DFT results

compound  symmetry  method  Debye temperature Θ_D from the average sound velocity [K]
Ni2W  Cmcm, #63  SevenNet-0 (machine-learned potential)  323.1
Cd3Se2Te4Zn3  Pm, #6  PET-MAD-S 1.6 (machine-learned potential)  195.9